Calculations on RbCaH2F (P4/mmm, No. 123) with DFT (PBEsol) yield a hole effective mass m_h* harmonically averaged over directions of 0.793 m_0, a VRH shear modulus G of 22.86 GPa, a VRH Young's modulus of 55.52 GPa, a c11 of 57.18 GPa and a c12 of 8.53 GPa.